Simulation summary

formula; space group; system; method; remark; result
RuNiSi2; P21; (100) slab, 4.6 Å film; optB88-vdW; doubtful: it includes the strain energy of another functional's geometry; surface energy 2.51 J/m²
WMoSi4; P21/m; -; SevenNet-l3i5 (machine-learned potential); -; volume 13.7 Å³ per atom